| compound | space group | method | magnetic moment per atom [μB per atom] |
|---|---|---|---|
| tetragonal Co2NiSi2 | P4/mbm, #127 | r²SCAN | 0.00 |
| orthorhombic Ni5Ir2Zn | Fmm2, #42 | r²SCAN | 0.47 |
| La4Ag3In2 | C2/m | r²SCAN | 0.10 |
| orthorhombic RaCe2VO5 | Immm, #71 | r²SCAN+U | 0.00 |